Calculated properties

(101) face of alpha-cristobalite SiO2 carrying 4.9 hydroxyls per square nanometre as single silanols, F atom (bonded to Si of the surface) of adsorbed atomic F, θ = 0.61 nm⁻² by r2SCAN ΔSCF on r2SCAN+rVV10 geometries (remark: its lab check passed, but had no case like this; at best metastable, as a reacted form is lower; a bond of the surface opens) → F 1s core-level binding energy (CLBE, from the surface's pre-adsorption vacuum level, aligned to one measured peak) 692.33 eV
pristine monoclinic HfO2(-111), Co atom (bonded to 5 C and Co; one of 2 alike) of intact adsorbed dicobalt hexacarbonyl tert-butylacetylene, θ = 0.76 nm⁻² by r2SCAN ΔSCF on r2SCAN+rVV10 geometries (remark: not checked against measurements; at best metastable, as a reacted form is lower; less sure for a transition metal in a compound) → core-level Co 2p3/2 binding-energy shift (relative to Co bonded to 5 C and Co in gaseous CCTBA) -1.19 eV, initial-state part of the Co 2p3/2 shift (relative to Co bonded to 5 C and Co in gaseous CCTBA) -0.30 eV, final-state (screening) part of the Co 2p3/2 shift (relative to Co bonded to 5 C and Co in gaseous CCTBA) -0.89 eV
a-HfO2 on a-InGaZnO4, O vacancy with added 2 H (charge +4; 5.3 Å into the amorphous HfO2 from the interface; nearest its centre are O at 2.0 Å, Hf at 2.2 Å and H at 2.3 Å) in a stack by PBEsol on HSE06 geometries (remark: atoms' shifts narrowly missed their lab check; one small model of the interface; includes a wider rearrangement of the stack; the passivant doesn't stay bonded at the defect) → defect-induced O 1s BE shift in the initial-state approximation (one atom, 2.7 Å from the defect center) 0.40 eV, defect-induced O 1s BE shift in the initial-state approximation (one atom, 2.8 Å from the defect center) 0.41 eV, defect-induced O 1s BE shift in the initial-state approximation (one atom, 2.9 Å from the defect center) 0.35 eV, defect-induced O 1s BE shift in the initial-state approximation (one atom, 3.2 Å from the defect center) 0.91 eV, defect-induced initial-state Hf 4f binding-energy shift for one atom 3.2 Å from the defect center (lower-valued of 2 site types at that distance) 0.11 eV, defect-induced Hf 4f BE shift without final-state effects (one atom 3.2 Å from the defect center, higher signed value of the 2 site types there) 0.54 eV
NH2/NH-terminated β-Si3N4(0001) with 6.0 NH2 nm⁻² and 6.0 NH nm⁻², Si atom (in Cl4Si2; bonded to 3 Cl and Si) of the adsorbed product of the step N-Si(SiCl3)Cl2* + H → N-Si(SiCl3)Cl* + HCl (earlier: Si2Cl6 binds at N-H and loses Cl as HCl; SiCl3 = trichlorosilyl), θ = 0.67 nm⁻² by HSE06 ΔSCF on r2SCAN+rVV10 geometries (remark: not checked against measurements; the product may have lower forms) → Si 2p3/2 CLS vs. the Si site with 3 Cl and one Si as bonded neighbors in gas-phase Si2Cl6 -2.09 eV
the reaction CH3CH* → CH3* + CH* on Al-terminated Ni2Al3(10-11) by optB88-vdW//rev-vdW-DF2 (remark: not checked against measurements) → reaction energy with each species adsorbed separately -1.04 eV
C (Fd-3m), Ge on C's site next to a vacancy of C, charge 0, spin 1, about D3d symmetry, nucleus: C with 4 C at 1.54 to 1.56 Å, 2.46 Å from the atom with the most spin, mean of 6 alike by r2SCAN on HSE06 geometries → N↑ − N↓ in the atom's Voronoi cell 0.017 electrons
gaseous CrO2Cl, name: chlorodioxochromium by B2GP-PLYP-D3(BJ)//ωB97X-D3(BJ) (remark: not checked against measurements; the double hybrid and the other functionals disagree; spin-contaminated; this method's vertical and adiabatic electronic energies are in an impossible order, so at least one is poor) → adiabatic electron affinity 4.98 eV
ordered AlSb0.125As0.875 (F-43m), Fe replacing Al (Fe_Al), ordered alloy, 16e Wyckoff site, mixed As3Sb1 coordination shell, average bond length 2.49 Å by r2SCAN → nearest-neighbour distance d_NN of Fe (neighbour: As), charge 0 2.43 Å, off-center displacement of Fe (charge state 0) 0.10 Å, nearest-neighbour distance d_NN of Fe (neighbour: As), charge -1 2.43 Å, off-center displacement of Fe (charge state -1) 0.11 Å
ZnTe (F-43m) with Br on 3.12% of the Te sites (5.6×10²⁰ cm⁻³), periodic array of neutral dopants, at the undoped r2SCAN+rVV10 lattice, no spin-orbit coupling by LAK on r2SCAN geometries (remark: not checked against measurements) → energy of the L-point electron valley measured from the conduction-band edge, without doping 0.255 eV, L-valley energy shift with respect to the CB edge due to doping 0.214 eV
reaction Ir(cyclo[CH2CH2CHCHCH2CHCHCH])(MeCp)* → Ir(MeCp)* + cyclo[CH2CH2CHCHCH2CHCHCH]* on Ir(100) by harmonic transition-state theory on rev-vdW-DF2 (remark: this method missed its lab check on barriers; an adsorbate's ring lies on the surface, and has nearly left its metal; close to its periodic image, so may depend on the cell's size; DFT didn't follow the whole path) → log10 k_fwd (s⁻¹) at 200 °C 1.4, log10 k_fwd (s⁻¹) at 300 °C 3.4, log10 k_fwd (s⁻¹) at 400 °C 4.8
a-In–Ga–Zn–O with cation ratio In:Ga:Zn = 4:1:1, O atom (bonded to 3 In; to 4 In without the defect; 3.24 Å from the defect) at an O vacancy with one H 3.5 Å away (charge -1; as H on metal; the missing O was bonded to 2 In and 1 Ga; the metals nearest to the vacant site are In at 1.7 Å, In at 1.8 Å, In at 2.1 Å, In at 3.0 Å and In at 3.6 Å) by r2SCAN (remark: such values missed their lab check; a learned potential made the glass; it may ionize in a larger cell; metals trap two of the electrons, and in HSE06 such forms are almost never as stable as charge +1) → electric quadrupole coupling constant C_Q of the O-17 nucleus 4.45 MHz, quadrupolar asymmetry parameter η_Q 0.21
a single Pt adatom on Mo(100) by transition-state theory on PBEsol (remark: the same calculation in r2SCAN+rVV10 missed its lab check on barriers; a lower route may have been missed) → jump rate per path in the next-easiest direction after the easiest at 25 °C 8.7e-07 s⁻¹, jump rate per path in the next-easiest direction after the easiest at 100 °C 0.0043 s⁻¹, jump rate per path in the next-easiest direction after the easiest at 250 °C 71 s⁻¹, jump rate per path in the next-easiest direction after the easiest at 400 °C 15000 s⁻¹
amorphous Ga-Zn oxide (Ga:Zn = 1:5), Zn atom (bonded to 4 O; 3.41 Å from the defect) at an O vacancy (charge +2; the missing O was bonded to 1 Ga and 3 Zn; nearest metals Zn at 2.3 Å, Zn at 2.4 Å, Zn at 2.5 Å, Ga at 3.1 Å and Zn at 3.4 Å) by r2SCAN (remark: not checked against measurements; a learned potential made the glass; includes a lasting rearrangement of the glass; without the cell's charged background, about 0.2 eV higher per unit of positive charge; with the core hole its sign may differ) → Zn 1s XPS binding energy shift (initial-state approximation) referenced to the mean of all Zn sites in the defect-free film -0.29 eV, initial-state Zn 1s core-level binding energy shift relative to the same atom in the defect-free structure -0.13 eV
amorphous-phase In2O3, O atom (bonded to 4 In; 3.06 Å from the defect) at an O vacancy holding two H (charge +2; as one H on metal and a hydroxyl; the missing O was bonded to 4 In; nearest metals In at 2.0 Å, In at 2.3 Å, In at 2.4 Å, In at 2.9 Å and In at 4.0 Å) by LAK on r2SCAN geometries (remark: such values missed their lab check; a learned potential made the glass; the sign means little, as η is near 1) → electric quadrupole coupling constant C_Q of the O-17 nucleus -2.93 MHz
2H-Se2W, H–Nb defect pair (H_i–Nb_W), 2H polytype, at the measured lattice, charge 0, C2v symmetry, local vibrational mode: the 3rd highest of 4 by r2SCAN → deuterium isotopic shift Δν in the harmonic approximation (D substituted for the defect H) -232.6 cm^-1, H/D wavenumber ratio in the harmonic approximation on deuteration of the defect 1.408
the reaction BOC(CF3)(CHC(CF3)(O))* → hfac* + B* on Rh(100), hfac: hexafluoroacetylacetonate by r2SCAN+rVV10//rev-vdW-DF2 (remark: the same calculation in rev-vdW-DF2 missed its lab check) → intrinsic activation energy of the surface step, from the adsorbed reactant 1.07 eV